Relaxed structures from a DFT study of Ru substituting for Ni at the (101) twin boundary in MnP-type NiSi

They can include metastable forms and reference structures, such as a clean host or a free molecule. Learned potentials proposed many of the starting structures, and made any amorphous part.

A periodic cell (Ni111RuSi112), relaxed in r2SCAN with the first 40 atoms held:
224
Lattice="6.6893 7.5588 0 -6.6893 7.5588 0 0 0 26.6576" pbc="T T T"
Si -4.18 5.128 0.208
Si 2.509 5.129 0.208
Si -0.836 4.463 0.3
Ni -2.244 6.385 0.345
Ni 0.572 6.385 0.345
Ni 4.445 6.385 0.345
Si -0.836 12.023 0.3
Ni 0.572 13.943 0.345
Ni -2.636 4.137 1.7
Ni 0.964 4.137 1.699
Ni -2.636 11.696 1.7
Ni 0.964 11.696 1.699
Si 0.841 1.821 1.822
Ni -4.182 7.773 1.778
Ni 2.507 7.773 1.778
Si -2.514 9.378 1.822
Si 0.841 9.38 1.822
Si 4.175 9.378 1.822
Ni -0.835 7.816 1.908
Ni 5.854 7.816 1.908
Ni -0.835 4.036 24.75
Ni -0.835 11.595 24.75
Si -2.514 5.599 24.836
Si 0.841 5.6 24.835
Si 4.175 5.599 24.836
Si 0.841 13.159 24.835
Ni 2.507 3.994 24.88
Ni 2.507 11.553 24.88
Ni -5.725 7.917 24.958
Ni -2.636 7.916 24.958
Ni 0.964 7.916 24.958
Ni 4.053 7.916 24.958
Ni -2.244 2.605 26.313
Ni 0.572 2.605 26.313
Ni -2.244 10.165 26.313
Ni 0.572 10.164 26.313
Si -0.836 8.243 26.357
Si 5.853 8.243 26.357
Si -4.18 8.908 26.449
Si 2.509 8.908 26.449
Si -2.504 6.304 2.584
Si 0.833 6.302 2.583
Si 4.184 6.304 2.584
Si 0.834 13.861 2.582
Si -0.834 4.368 3.191
Si -0.835 11.925 3.186
Si 2.508 4.403 3.314
Si 2.509 11.962 3.313
Si -4.178 8.861 3.828
Si 2.509 8.862 3.824
Si -0.832 1.302 3.882
Si -0.834 8.86 3.885
Ni -2.502 2.867 4.019
Ni 0.833 2.866 4.024
Ni -2.503 10.423 4.026
Ni 0.832 10.425 4.019
Ni -4.181 6.608 4.132
Ni -0.832 6.572 4.139
Ni 2.506 6.609 4.13
Ni -0.832 14.131 4.133
Ni 4.178 8.212 5.44
Ni -0.83 4.368 5.497
Ni 2.51 4.366 5.541
Ni -5.841 8.216 5.456
Ni -2.509 8.211 5.456
Ni 0.848 8.214 5.454
Ni -0.824 11.919 5.489
Ni 2.511 11.926 5.54
Si -2.504 5.947 5.677
Si 4.189 5.94 5.662
Si 0.841 5.956 5.696
Si 0.84 13.514 5.689
Si -2.503 2.855 6.285
Si 0.84 2.863 6.296
Si -2.5 10.414 6.292
Si 0.839 10.415 6.293
Si -0.832 0.939 7.012
Si -4.182 8.493 7.033
Si -0.822 8.483 7.03
Si 2.513 8.491 7.019
Si -4.183 5.405 7.649
Si -0.833 5.399 7.63
Si -0.826 12.938 7.614
Si 2.514 5.403 7.651
Ni 4.203 6.976 7.746
Ni -5.861 6.983 7.82
Ni -2.507 6.987 7.784
Ni 0.839 6.977 7.829
Ni -0.842 3.143 7.855
Ni 2.521 3.133 7.864
Ni -0.832 10.682 7.859
Ni 2.522 10.7 7.866
Ni -2.499 4.761 9.192
Ni 0.839 4.777 9.182
Ni -2.488 12.264 9.166
Ni 0.832 12.341 9.185
Ni -0.826 0.934 9.28
Ni -4.204 8.488 9.301
Ni -0.811 8.476 9.305
Ni 2.535 8.521 9.26
Si 0.83 2.501 9.437
Si 0.846 10.055 9.44
Si -2.5 10.025 9.497
Si 4.198 10.074 9.494
Si 4.217 6.912 9.95
Si -2.513 6.961 10.014
Si -5.874 6.989 10.143
Si 0.856 6.996 10.152
Si 2.522 5.033 10.734
Si -4.191 5.055 10.743
Si -0.818 5.071 10.745
Si -0.837 12.607 10.745
Ni 0.832 3.536 11.416
Ni 0.822 11.105 11.418
Si -0.86 1.974 11.501
Ni -2.498 3.612 11.548
Si -4.181 9.533 11.51
Si -0.831 9.519 11.511
Si 2.519 9.587 11.52
Ni -2.499 11.12 11.543
Ni -4.061 7.216 11.627
Ni -0.992 7.216 11.644
Ni 5.693 7.216 11.63
Ru 2.699 7.244 11.656
Ni 2.244 4.914 13.01
Ni -0.585 4.969 12.988
Si -5.873 6.903 13.011
Ni -0.558 12.517 12.995
Ni 2.225 12.53 12.989
Si -2.524 6.219 13.125
Si 0.818 6.891 13.051
Si 4.194 6.145 13.176
Si -2.526 10.002 13.537
Si 4.162 10.02 13.531
Si 0.827 3.108 13.63
Si 0.823 10.671 13.638
Ni -0.581 1.201 13.673
Ni -4.457 8.74 13.676
Ni -0.595 8.746 13.689
Ni 2.226 8.808 13.744
Ni -0.974 3.432 15.032
Ni 2.625 3.422 15.04
Ni -0.978 10.99 15.038
Ni 4.167 7.348 15.131
Ni -2.52 7.35 15.118
Ni 2.619 10.999 15.057
Si -0.851 5.749 15.155
Si 2.492 5.741 15.164
Si -4.187 5.75 15.158
Ni -5.867 7.311 15.233
Si -0.848 13.307 15.163
Ni 0.825 7.313 15.259
Si -0.843 1.266 15.914
Si -4.194 8.819 15.917
Si -0.845 8.823 15.924
Si 2.495 8.828 15.955
Si 0.825 3.198 16.529
Si 0.816 10.761 16.538
Si -2.51 3.168 16.655
Si -2.52 10.724 16.653
Si -2.516 6.264 17.166
Si 0.824 6.268 17.231
Si 4.17 6.267 17.174
Si 0.827 13.828 17.216
Ni -0.836 4.702 17.367
Ni 2.493 4.704 17.367
Ni -0.843 12.265 17.364
Ni 2.492 12.259 17.361
Ni 0.826 0.995 17.472
Ni -2.518 8.517 17.471
Ni 4.182 8.52 17.478
Ni 0.818 8.555 17.488
Ni 0.828 3.202 18.838
Ni -4.184 6.915 18.789
Ni -0.855 6.913 18.799
Ni 2.506 6.918 18.794
Ni 5.843 6.913 18.797
Ni 0.822 10.761 18.844
Ni -2.514 3.205 18.883
Ni -2.519 10.764 18.88
Si -0.84 1.616 19.031
Si -4.192 9.18 19.014
Si -0.85 9.174 19.035
Si 2.499 9.183 19.018
Si -0.839 4.708 19.637
Si 2.499 4.716 19.633
Si -0.84 12.268 19.636
Si 2.499 12.27 19.628
Si -5.861 6.639 20.363
Si -2.516 6.633 20.367
Si 0.826 6.642 20.363
Si 4.178 6.636 20.367
Si 0.832 2.176 20.969
Si -2.513 9.728 20.983
Si 0.83 9.732 20.971
Si 4.178 9.726 20.984
Ni -4.186 8.145 21.118
Ni 2.503 8.145 21.119
Ni -2.52 4.433 21.207
Ni 0.837 4.437 21.203
Ni -0.842 8.144 21.161
Ni 5.852 8.146 21.16
Ni -2.519 11.993 21.207
Ni 0.837 11.994 21.203
Ni -0.839 2.795 22.521
Ni 2.503 2.831 22.527
Ni -0.84 10.353 22.522
Ni 2.503 10.388 22.528
Ni -5.861 6.645 22.633
Ni -2.509 6.644 22.634
Ni 0.826 6.646 22.634
Ni 4.182 6.645 22.634
Si -4.185 5.081 22.831
Si -0.84 5.081 22.775
Si 2.504 5.083 22.831
Si -0.84 12.64 22.775
Si -4.183 8.183 23.345
Si 2.506 8.182 23.345
Si -0.839 8.147 23.467
Si 5.852 8.147 23.466
Si 0.83 2.523 24.074
Si -2.508 10.083 24.075
Si 0.83 10.081 24.074
Si 4.182 10.083 24.074

A periodic cell (Ni111RuSi112), relaxed in r2SCAN with the first 40 atoms held:
224
Lattice="6.6893 7.5588 0 -6.6893 7.5588 0 0 0 26.6576" pbc="T T T"
Si -4.18 5.128 0.208
Si 2.509 5.129 0.208
Si -0.836 4.463 0.3
Ni -2.244 6.385 0.345
Ni 0.572 6.385 0.345
Ni 4.445 6.385 0.345
Si -0.836 12.023 0.3
Ni 0.572 13.943 0.345
Ni -2.636 4.137 1.7
Ni 0.964 4.137 1.699
Ni -2.636 11.696 1.7
Ni 0.964 11.696 1.699
Si 0.841 1.821 1.822
Ni -4.182 7.773 1.778
Ni 2.507 7.773 1.778
Si -2.514 9.378 1.822
Si 0.841 9.38 1.822
Si 4.175 9.378 1.822
Ni -0.835 7.816 1.908
Ni 5.854 7.816 1.908
Ni -0.835 4.036 24.75
Ni -0.835 11.595 24.75
Si -2.514 5.599 24.836
Si 0.841 5.6 24.835
Si 4.175 5.599 24.836
Si 0.841 13.159 24.835
Ni 2.507 3.994 24.88
Ni 2.507 11.553 24.88
Ni -5.725 7.917 24.958
Ni -2.636 7.916 24.958
Ni 0.964 7.916 24.958
Ni 4.053 7.916 24.958
Ni -2.244 2.605 26.313
Ni 0.572 2.605 26.313
Ni -2.244 10.165 26.313
Ni 0.572 10.164 26.313
Si -0.836 8.243 26.357
Si 5.853 8.243 26.357
Si -4.18 8.908 26.449
Si 2.509 8.908 26.449
Si -2.509 6.304 2.584
Si 0.829 6.302 2.582
Si 4.182 6.304 2.583
Si 0.831 13.86 2.583
Si -0.838 4.367 3.192
Si -0.838 11.926 3.192
Si 2.506 4.403 3.31
Si 2.505 11.963 3.313
Si -4.185 8.86 3.829
Si 2.503 8.862 3.826
Si -0.838 1.303 3.88
Si -0.841 8.86 3.884
Ni -2.508 2.867 4.02
Ni 0.827 2.867 4.02
Ni -2.508 10.423 4.026
Ni 0.826 10.425 4.024
Ni -4.188 6.608 4.134
Ni -0.838 6.573 4.137
Ni 2.5 6.609 4.128
Ni -0.837 14.132 4.136
Ni 4.172 8.213 5.441
Ni -0.837 4.368 5.5
Ni 2.498 4.359 5.532
Ni -5.853 8.214 5.455
Ni -2.518 8.211 5.456
Ni 0.837 8.216 5.456
Ni -0.837 11.926 5.5
Ni 2.503 11.928 5.539
Si -2.509 5.947 5.678
Si 4.175 5.941 5.662
Si 0.831 5.956 5.69
Si 0.829 13.515 5.697
Si -2.512 2.856 6.285
Si 0.825 2.856 6.293
Si -2.513 10.414 6.292
Si 0.825 10.423 6.296
Si -4.195 8.488 7.035
Si -0.835 8.488 7.028
Si 2.503 8.505 7.018
Si 5.847 8.486 7.015
Si -4.189 5.408 7.644
Si -0.838 5.397 7.637
Si 2.494 5.388 7.629
Si -0.847 12.955 7.638
Ni 4.156 6.977 7.746
Ni -5.864 6.978 7.83
Ni -2.512 6.988 7.784
Ni 0.837 6.984 7.821
Ni -0.853 3.139 7.862
Ni 2.502 3.126 7.864
Ni -0.852 10.69 7.86
Ni 2.511 10.706 7.86
Ni 4.162 4.706 9.167
Ni -2.516 4.762 9.193
Ni 0.838 4.783 9.186
Ni 0.829 12.337 9.183
Ni -4.207 8.478 9.306
Ni -0.813 8.488 9.302
Ni 2.497 8.494 9.281
Ni 5.826 8.521 9.261
Si 0.824 2.496 9.44
Si 0.84 10.061 9.437
Si -2.517 10.025 9.497
Si 4.162 10.075 9.494
Si 4.144 6.914 9.95
Si -2.504 6.962 10.014
Si 0.855 6.989 10.143
Si -5.876 6.998 10.153
Si 2.509 5.047 10.747
Si -4.201 5.073 10.744
Si -0.828 5.056 10.744
Si -0.85 12.596 10.735
Ni 0.846 3.547 11.419
Ni 0.837 11.096 11.417
Si -0.852 2.029 11.518
Ni -2.524 3.613 11.549
Si -4.189 9.521 11.511
Si -0.838 9.533 11.509
Si 2.528 9.534 11.501
Ni -2.518 11.12 11.542
Ni -4.027 7.218 11.643
Ni -0.958 7.217 11.629
Ni 2.667 7.217 11.63
Ru 5.658 7.246 11.658
Ni -0.556 4.972 12.989
Ni 2.228 4.959 12.996
Si -5.836 6.893 13.049
Si 0.854 6.903 13.011
Ni -0.573 12.475 13.011
Ni 2.255 12.53 12.989
Si -2.496 6.22 13.125
Si 4.165 6.145 13.176
Si -2.493 10.004 13.537
Si 4.198 10.019 13.531
Si 0.849 3.114 13.639
Si 0.845 10.669 13.63
Ni -0.554 1.25 13.743
Ni -4.423 8.748 13.689
Ni -0.561 8.741 13.676
Ni 2.251 8.761 13.673
Ni 2.649 3.432 15.04
Ni -0.955 10.983 15.039
Ni 2.646 10.991 15.033
Ni -0.948 3.441 15.056
Ni 4.192 7.35 15.131
Ni -2.5 7.351 15.118
Si -4.169 5.748 15.157
Si 2.517 5.749 15.164
Si -0.835 5.751 15.158
Ni 0.846 7.311 15.233
Si -0.823 13.302 15.164
Ni -5.843 7.314 15.258
Si -4.172 8.824 15.924
Si -0.824 8.821 15.916
Si 2.514 8.824 15.915
Si -0.822 1.27 15.954
Si 0.854 3.202 16.538
Si 0.845 10.758 16.528
Si -2.505 3.168 16.656
Si -2.496 10.724 16.653
Si -2.502 6.264 17.166
Si 0.843 6.27 17.215
Si 4.192 6.268 17.174
Si 0.848 13.827 17.23
Ni -0.82 4.701 17.362
Ni 2.514 4.707 17.364
Ni -0.82 12.263 17.367
Ni 2.509 12.26 17.367
Ni 0.852 0.996 17.487
Ni -2.496 8.517 17.471
Ni 4.183 8.52 17.478
Ni 0.844 8.554 17.472
Ni 0.844 3.203 18.844
Ni -4.165 6.916 18.795
Ni -0.835 6.912 18.794
Ni 2.517 6.917 18.792
Ni 5.854 6.914 18.798
Ni 0.838 10.761 18.837
Ni -2.504 3.205 18.883
Ni -2.5 10.764 18.88
Si -0.83 1.616 19.031
Si -4.171 9.182 19.021
Si -0.829 9.172 19.027
Si 2.51 9.182 19.017
Si -0.827 4.706 19.633
Si 2.512 4.715 19.631
Si -0.827 12.269 19.637
Si 2.511 12.272 19.632
Si -5.85 6.642 20.363
Si -2.497 6.633 20.367
Si 0.836 6.639 20.362
Si 4.187 6.636 20.367
Si 0.841 2.174 20.972
Si -2.502 9.728 20.983
Si 0.839 9.735 20.968
Si 4.186 9.726 20.983
Ni -4.174 8.143 21.12
Ni 2.511 8.144 21.118
Ni -2.509 4.433 21.207
Ni 0.846 4.436 21.203
Ni -0.83 8.146 21.16
Ni 5.859 8.146 21.161
Ni -2.509 11.993 21.207
Ni 0.846 11.996 21.203
Ni -0.833 2.794 22.522
Ni -4.18 10.389 22.527
Ni -0.833 10.354 22.521
Ni 2.509 10.389 22.526
Ni -5.856 6.646 22.634
Ni -2.501 6.644 22.634
Ni 0.832 6.645 22.633
Ni 4.187 6.645 22.634
Si -4.179 5.082 22.831
Si -0.833 5.081 22.776
Si 2.51 5.082 22.831
Si -0.834 12.641 22.776
Si -4.18 8.183 23.345
Si 2.508 8.182 23.344
Si -0.835 8.147 23.466
Si 5.854 8.147 23.467
Si 0.834 2.523 24.074
Si -2.504 10.083 24.075
Si 0.834 10.082 24.074
Si 4.184 10.083 24.074

A periodic cell (Ni111RuSi112), relaxed in r2SCAN with the first 40 atoms held:
224
Lattice="6.6893 7.5588 0 -6.6893 7.5588 0 0 0 26.6576" pbc="T T T"
Si -4.18 5.128 0.208
Si 2.509 5.129 0.208
Si -0.836 4.463 0.3
Ni -2.244 6.385 0.345
Ni 0.572 6.385 0.345
Ni 4.445 6.385 0.345
Si -0.836 12.023 0.3
Ni 0.572 13.943 0.345
Ni -2.636 4.137 1.7
Ni 0.964 4.137 1.699
Ni -2.636 11.696 1.7
Ni 0.964 11.696 1.699
Si 0.841 1.821 1.822
Ni -4.182 7.773 1.778
Ni 2.507 7.773 1.778
Si -2.514 9.378 1.822
Si 0.841 9.38 1.822
Si 4.175 9.378 1.822
Ni -0.835 7.816 1.908
Ni 5.854 7.816 1.908
Ni -0.835 4.036 24.75
Ni -0.835 11.595 24.75
Si -2.514 5.599 24.836
Si 0.841 5.6 24.835
Si 4.175 5.599 24.836
Si 0.841 13.159 24.835
Ni 2.507 3.994 24.88
Ni 2.507 11.553 24.88
Ni -5.725 7.917 24.958
Ni -2.636 7.916 24.958
Ni 0.964 7.916 24.958
Ni 4.053 7.916 24.958
Ni -2.244 2.605 26.313
Ni 0.572 2.605 26.313
Ni -2.244 10.165 26.313
Ni 0.572 10.164 26.313
Si -0.836 8.243 26.357
Si 5.853 8.243 26.357
Si -4.18 8.908 26.449
Si 2.509 8.908 26.449
Si -2.506 6.302 2.586
Si 0.832 6.301 2.584
Si 4.183 6.304 2.585
Si 0.832 13.86 2.585
Si -0.836 4.366 3.195
Si -0.836 11.926 3.193
Si 2.507 4.402 3.315
Si 2.508 11.96 3.316
Si -4.183 8.859 3.829
Si 2.508 8.86 3.828
Si -0.837 1.301 3.885
Si -0.835 8.859 3.885
Ni -2.505 2.863 4.03
Ni 0.83 2.865 4.028
Ni -2.505 10.422 4.023
Ni 0.83 10.424 4.028
Ni -4.184 6.607 4.134
Ni -0.834 6.571 4.139
Ni 2.505 6.609 4.133
Ni -0.835 14.132 4.139
Ni -0.831 4.364 5.505
Ni 2.51 4.365 5.542
Ni -5.848 8.214 5.458
Ni -2.513 8.207 5.451
Ni 0.845 8.214 5.458
Ni 4.176 8.214 5.459
Ni -0.835 11.925 5.502
Ni 2.506 11.922 5.545
Si -2.506 5.942 5.678
Si 4.182 5.95 5.678
Si 0.838 5.954 5.696
Si 0.835 13.513 5.696
Si -2.506 2.86 6.301
Si 0.84 2.86 6.302
Si -2.506 10.408 6.287
Si 0.826 10.419 6.303
Si -4.181 8.49 7.028
Si -0.834 8.484 7.024
Si 2.503 8.497 7.034
Si 5.859 8.491 7.029
Si -0.832 5.39 7.638
Si 2.509 5.402 7.646
Si -0.84 12.953 7.632
Si -4.188 5.398 7.651
Ni -5.856 6.982 7.824
Ni -2.509 6.974 7.78
Ni 0.834 6.982 7.824
Ni 4.18 6.995 7.779
Ni -0.834 3.133 7.869
Ni 2.53 3.131 7.871
Ni -0.86 10.687 7.866
Ni 2.505 10.695 7.873
Ni -2.506 4.736 9.193
Ni 0.848 4.771 9.191
Ni 4.184 4.772 9.166
Ni 0.822 12.33 9.191
Ni -0.825 0.931 9.301
Ni -4.177 8.47 9.291
Ni -0.839 8.47 9.291
Ni 2.499 8.491 9.301
Si 0.854 2.483 9.444
Si 0.818 10.042 9.445
Si 4.182 10.047 9.502
Si -2.508 10.068 9.559
Si -2.508 6.943 10.01
Si 4.182 6.957 10.013
Si -5.861 6.982 10.135
Si 0.843 6.983 10.135
Si -4.19 5.031 10.739
Si -0.826 5.032 10.74
Si 2.506 5.061 10.754
Si -0.834 12.621 10.755
Ni 0.845 3.525 11.423
Ni 0.826 11.085 11.424
Si -0.841 1.976 11.504
Si -4.195 9.481 11.498
Si -0.824 9.48 11.498
Si 2.511 9.536 11.504
Ni -2.509 3.581 11.556
Ni -4.053 7.193 11.624
Ni -0.963 7.193 11.625
Ni 2.646 7.219 11.639
Ni 5.715 7.219 11.639
Ru -2.509 11.146 11.708
Ni -0.562 4.961 12.983
Ni 2.144 4.988 13.024
Si -5.85 6.901 13.021
Si 0.834 6.9 13.022
Ni -0.471 12.548 13.025
Ni 2.235 12.52 12.983
Si 4.18 6.034 13.062
Si -2.509 6.166 13.1
Si 4.181 9.967 13.528
Si 0.817 3.109 13.643
Si 0.857 10.669 13.644
Ni -0.561 1.189 13.672
Ni -4.521 8.718 13.685
Ni -0.495 8.718 13.685
Ni 2.233 8.748 13.673
Si -2.508 9.78 13.671
Ni -0.991 3.434 15.029
Ni 2.617 3.419 15.033
Ni -0.945 10.979 15.031
Ni 2.663 10.993 15.03
Si -4.178 5.759 15.144
Si -0.841 5.759 15.145
Ni 4.18 7.318 15.051
Ni -2.509 7.385 15.061
Si 2.52 5.73 15.178
Si -0.851 13.289 15.179
Ni -5.877 7.297 15.251
Ni 0.859 7.298 15.251
Si -0.85 1.257 15.908
Si -4.199 8.817 15.917
Si -0.817 8.818 15.915
Si 2.523 8.815 15.909
Si 0.82 3.201 16.522
Si 0.851 10.76 16.522
Si -2.507 10.721 16.629
Si -2.507 3.155 16.658
Si -2.508 6.281 17.135
Si 4.181 6.265 17.15
Si 0.845 6.262 17.225
Si 0.827 13.821 17.224
Ni -0.838 4.712 17.353
Ni 2.508 4.695 17.366
Ni -0.834 12.254 17.366
Ni 2.512 12.271 17.352
Ni 0.824 0.996 17.473
Ni -2.506 8.52 17.455
Ni 4.183 8.51 17.47
Ni 0.847 8.555 17.473
Ni 0.831 3.202 18.832
Ni -4.176 6.917 18.78
Ni -0.843 6.914 18.784
Ni 2.52 6.916 18.793
Ni 5.84 6.912 18.797
Ni 0.836 10.761 18.832
Ni -2.509 3.208 18.882
Ni -2.509 10.759 18.866
Si -0.839 1.615 19.027
Si -4.184 9.181 19.005
Si -0.836 9.173 19.019
Si 2.509 9.181 19.013
Si -0.833 4.713 19.627
Si 2.508 4.712 19.629
Si -0.835 12.265 19.633
Si 2.505 12.277 19.622
Si -5.857 6.641 20.357
Si -2.506 6.638 20.36
Si 0.833 6.641 20.357
Si 4.183 6.629 20.37
Si 0.837 2.176 20.965
Si -2.507 9.726 20.973
Si 0.835 9.735 20.965
Si 4.182 9.727 20.982
Ni -4.181 8.145 21.112
Ni 2.509 8.145 21.116
Ni -2.514 4.434 21.2
Ni 0.84 4.436 21.197
Ni -0.834 8.146 21.153
Ni 5.855 8.146 21.157
Ni -2.514 11.988 21.206
Ni 0.844 11.995 21.197
Ni -0.835 2.794 22.518
Ni -4.182 10.389 22.524
Ni -0.837 10.353 22.518
Ni 2.505 10.388 22.524
Ni -5.858 6.646 22.63
Ni -2.505 6.644 22.629
Ni 0.829 6.645 22.63
Ni 4.185 6.644 22.634
Si -4.182 5.081 22.828
Si -0.837 5.08 22.773
Si 2.507 5.082 22.829
Si -0.835 12.64 22.774
Si -4.181 8.182 23.341
Si 2.507 8.181 23.343
Si -0.837 8.147 23.462
Si 5.853 8.147 23.465
Si 0.833 2.523 24.073
Si -2.506 10.083 24.073
Si 0.831 10.081 24.073
Si 4.183 10.083 24.073

A periodic cell (Ni111RuSi112), relaxed in r2SCAN with the first 40 atoms held:
224
Lattice="6.6893 7.5588 0 -6.6893 7.5588 0 0 0 26.6576" pbc="T T T"
Si -4.18 5.128 0.208
Si 2.509 5.129 0.208
Si -0.836 4.463 0.3
Ni -2.244 6.385 0.345
Ni 0.572 6.385 0.345
Ni 4.445 6.385 0.345
Si -0.836 12.023 0.3
Ni 0.572 13.943 0.345
Ni -2.636 4.137 1.7
Ni 0.964 4.137 1.699
Ni -2.636 11.696 1.7
Ni 0.964 11.696 1.699
Si 0.841 1.821 1.822
Ni -4.182 7.773 1.778
Ni 2.507 7.773 1.778
Si -2.514 9.378 1.822
Si 0.841 9.38 1.822
Si 4.175 9.378 1.822
Ni -0.835 7.816 1.908
Ni 5.854 7.816 1.908
Ni -0.835 4.036 24.75
Ni -0.835 11.595 24.75
Si -2.514 5.599 24.836
Si 0.841 5.6 24.835
Si 4.175 5.599 24.836
Si 0.841 13.159 24.835
Ni 2.507 3.994 24.88
Ni 2.507 11.553 24.88
Ni -5.725 7.917 24.958
Ni -2.636 7.916 24.958
Ni 0.964 7.916 24.958
Ni 4.053 7.916 24.958
Ni -2.244 2.605 26.313
Ni 0.572 2.605 26.313
Ni -2.244 10.165 26.313
Ni 0.572 10.164 26.313
Si -0.836 8.243 26.357
Si 5.853 8.243 26.357
Si -4.18 8.908 26.449
Si 2.509 8.908 26.449
Si -2.507 6.304 2.582
Si 0.831 6.302 2.582
Si 4.182 6.304 2.583
Si 0.831 13.861 2.583
Si -0.837 4.368 3.188
Si -0.837 11.927 3.191
Si 2.507 4.404 3.311
Si 2.507 11.964 3.312
Si -4.183 8.863 3.825
Si 2.506 8.862 3.824
Si -0.838 1.303 3.882
Si -0.838 8.863 3.882
Ni -2.507 2.866 4.021
Ni 0.828 2.867 4.022
Ni -2.506 10.426 4.022
Ni 0.83 10.426 4.023
Ni -4.185 6.611 4.131
Ni -0.838 6.574 4.135
Ni 2.504 6.61 4.128
Ni -0.837 14.134 4.136
Ni -2.516 8.217 5.449
Ni 4.171 8.213 5.445
Ni -0.838 4.367 5.494
Ni 2.506 4.368 5.536
Ni -5.848 8.219 5.454
Ni 0.841 8.219 5.452
Ni -0.833 11.927 5.498
Ni 2.505 11.927 5.537
Si 4.181 5.948 5.672
Si -2.51 5.95 5.672
Si 0.833 5.956 5.683
Si 0.834 13.517 5.688
Si -2.514 2.855 6.285
Si 0.83 2.866 6.293
Si -2.508 10.42 6.288
Si 0.833 10.422 6.295
Si -4.185 8.5 7.026
Si -0.837 8.494 7.016
Si 2.505 8.494 7.027
Si 5.852 8.489 7.014
Si -4.184 5.404 7.642
Si -0.847 5.398 7.618
Si 2.501 5.409 7.635
Si -0.835 12.957 7.63
Ni -0.852 3.136 7.85
Ni -5.854 6.986 7.816
Ni -2.515 6.988 7.774
Ni 0.823 6.991 7.805
Ni 4.18 6.985 7.772
Ni 2.51 3.142 7.862
Ni -0.845 10.697 7.858
Ni 2.512 10.698 7.866
Ni -2.507 4.749 9.187
Ni 0.819 4.784 9.161
Ni 4.18 4.752 9.178
Ni 0.839 12.342 9.184
Ni -4.19 8.493 9.292
Ni -0.836 8.495 9.284
Ni 2.498 8.49 9.291
Ni 5.855 8.476 9.279
Si 0.822 2.49 9.416
Si 0.831 10.058 9.443
Si 4.183 10.05 9.486
Si -2.513 10.054 9.49
Si -2.511 6.958 10.003
Si 4.186 6.953 10.001
Si -5.848 6.991 10.127
Si 0.816 6.999 10.112
Si -4.181 5.057 10.743
Si -0.834 5.068 10.74
Si 2.485 5.058 10.702
Si -0.828 12.617 10.737
Ni 0.776 3.508 11.38
Ni 0.836 11.106 11.419
Si -0.859 1.952 11.498
Ni -2.504 3.583 11.531
Si -0.851 9.544 11.5
Si 2.513 9.549 11.501
Si -4.192 9.56 11.519
Ni -2.499 11.151 11.51
Ni -4.049 7.227 11.623
Ni -0.971 7.233 11.62
Ni 5.734 7.211 11.622
Ni 2.626 7.255 11.578
Ni -0.591 4.958 12.988
Ru 2.247 4.959 13.006
Si -5.844 6.892 13.029
Si 0.841 6.907 13.005
Ni -0.565 12.534 12.986
Ni 2.264 12.526 12.985
Si -2.501 6.268 13.131
Si 4.206 6.314 13.155
Si -2.534 10.137 13.527
Si 4.175 10.058 13.531
Si 0.828 3.06 13.611
Si 0.835 10.665 13.626
Ni -0.607 1.175 13.683
Ni -4.403 8.73 13.685
Ni -0.613 8.757 13.671
Ni 2.256 8.759 13.671
Ni -0.959 3.416 15.039
Ni -0.947 10.993 15.044
Ni 2.63 10.989 15.039
Ni 2.616 3.393 15.087
Ni -2.499 7.338 15.143
Si -4.168 5.743 15.156
Si -0.845 5.73 15.159
Si 2.54 5.77 15.211
Ni -5.842 7.31 15.24
Ni 0.809 7.322 15.232
Ni 4.208 7.378 15.159
Si -0.836 13.309 15.157
Si -0.817 1.268 15.936
Si -4.175 8.808 15.935
Si -0.833 8.833 15.92
Si 2.499 8.809 15.914
Si 0.84 10.75 16.537
Si -2.51 3.162 16.65
Si 0.836 3.18 16.552
Si -2.504 10.71 16.658
Si -2.501 6.247 17.177
Si 0.842 6.27 17.21
Si 4.183 6.263 17.178
Si 0.835 13.819 17.216
Ni -0.814 4.69 17.365
Ni 2.506 4.702 17.381
Ni -0.83 12.256 17.367
Ni 2.498 12.254 17.367
Ni 0.842 0.979 17.491
Ni -2.496 8.503 17.482
Ni 4.181 8.523 17.48
Ni 0.835 8.553 17.484
Ni -4.172 6.907 18.795
Ni -0.836 6.904 18.797
Ni 2.513 6.914 18.803
Ni 5.849 6.907 18.799
Ni 0.834 10.757 18.846
Ni -2.507 3.197 18.878
Ni 0.837 3.194 18.851
Ni -2.504 10.756 18.885
Si -0.835 1.608 19.034
Si -4.176 9.174 19.017
Si -0.833 9.166 19.036
Si 2.507 9.178 19.019
Si -0.829 4.701 19.635
Si 2.508 4.709 19.64
Si -0.833 12.262 19.637
Si 2.508 12.267 19.633
Si -5.854 6.636 20.363
Si -2.502 6.629 20.367
Si 0.832 6.633 20.367
Si 4.186 6.631 20.371
Si 0.838 2.168 20.974
Si -2.504 9.722 20.986
Si 0.837 9.73 20.973
Si 4.185 9.721 20.986
Ni -4.178 8.14 21.12
Ni 2.509 8.141 21.12
Ni -2.51 4.427 21.206
Ni 0.843 4.431 21.207
Ni -0.832 8.14 21.164
Ni 5.856 8.14 21.165
Ni -2.511 11.988 21.21
Ni 0.844 11.99 21.204
Ni -0.835 2.792 22.523
Ni -4.181 10.387 22.528
Ni -0.835 10.352 22.523
Ni 2.507 10.386 22.527
Ni -5.857 6.644 22.634
Ni -2.503 6.643 22.634
Ni 0.831 6.643 22.636
Ni 4.186 6.643 22.636
Si -4.18 5.08 22.83
Si -0.836 5.079 22.776
Si 2.509 5.08 22.832
Si -0.834 12.639 22.776
Si -4.181 8.181 23.345
Si 2.508 8.181 23.346
Si -0.836 8.146 23.469
Si 5.854 8.146 23.469
Si 0.833 2.523 24.075
Si -2.506 10.082 24.075
Si 0.833 10.081 24.075
Si 4.183 10.082 24.075
